orthorhombic Ba1 Ca1 Cu1 H5 (Ama2, no. 40) / r2SCAN+rVV10 / cell volume per atom 13 Å³/atom
tetragonal F1 In1 Ra2 Sb2 (P42/mcm, no. 132) / r2SCAN meta-GGA / cell volume per atom 35 Å³/atom
MnP-type WP (011) (Pnma, no. 62) / r2SCAN meta-GGA / work function 5.0 eV
triclinic B1 Ca8 O48 Ru8 Sr8 Y7 (P1, no. 1), element: B / r2SCAN, with a core hole / average B 1s binding energy (core-hole method) 189.88 eV / range of B 1s core-level binding energies across sites 0.00 eV
HfTi2O6 (I41/amd) / HSE06 hybrid DFT / cell volume per atom 12 Å³/atom
cubic Ca1 Ni7 Pt48 Sn1 Zn7 (F-43m, no. 216) / r2SCAN meta-GGA (remark: the magnetic order is undecided) / magnetic moment 0.2 μB/atom
monoclinic Br1 Mn1 S2 Sb1 (C2/m, no. 12) / r2SCAN+U+rVV10 / shear elastic modulus 26 GPa / E-modulus 65 GPa
cubic Mg3 O6 Te1 (Ia-3, no. 206) / HSE06 hybrid DFT / magnetic moment 0.0 μB/atom
BaSc4GeN3 (Cmcm) / r2SCAN meta-GGA / maximum local magnetic moment 0.10 μ_B / magnetic polarization J 0.07 T / absolute spin polarisation at the Fermi level 47 %
orthorhombic Al9 Co2 La1 (Cmc21, no. 36) / r2SCAN meta-GGA / formation energy per atom -0.3 eV/atom
CuPd7O12 (P2/m), (001) surface, slab: large / RPBE / ΔE_ads(OH) at the RPBE level 1.21 eV / ΔE_ads(OOH) at the RPBE level 4.42 eV / E_ads(OH) − E_ads(OOH) (RPBE) -3.21 eV
triclinic Ca1 Mn2 O14 P4 (P1, no. 1) / r2SCAN+U / calculated direct gap Eg^dir 1.58 eV
rhombohedral F1 I1 Sr1 (0001) (R-3m, no. 166) / r2SCAN+rVV10 / ionization potential 7.0 eV
orthorhombic Ga1 Gd1 O3 (Pnma, no. 62), neutral vacancy on the Ga sublattice / r2SCAN meta-GGA / vacancy-induced change in total magnetic moment 1 μ_B
cubic Nd3 Sb1 Te3 (P213, no. 198) / r2SCAN+rVV10 / cell volume per atom 31 Å³/atom
monoclinic Ba1 K2 O4 Ra2 (C2/m, no. 12) / r2SCAN meta-GGA / shear elastic modulus 18 GPa / E-modulus 47 GPa